Computed values

We ran DFT-r2SCAN on Sc₂RuGeSi (C2/m, monoclinic) and found that its L* value is 73, its a* is 2, its color parameter b* is -1 and its CIELAB chroma C* is 3.

We ran DFT-r2SCAN on Ca₂Ir₄SnGe₃ (P4̄m2, tetragonal) and found that its D(EF) is 0.40 per eV per atom.